Computed values

PBEsol run on SrPd4Si2(001) (P4_2/mnm), 7.5 Å slab finished: surface energy γ = 1.5 J/m2